Calculated properties

β-Si3N4(0001) with NH2 and NH coverages of 6.0 and 6.0 nm⁻², band of the twist of SiH2 bonded to I and N (mixed with the bend of NH bonded to two Si; skeletal bend at SiH2 bonded to I and N; one mode per cell) at the reacting site after the step N-H* + SiH2I2 → N-SiH2I* + HI, 1.5 nm² surface cell | PBEsol (remark: such values missed their lab check in r2SCAN+rVV10; the product may have lower forms) | harmonic frequency: 792 cm^-1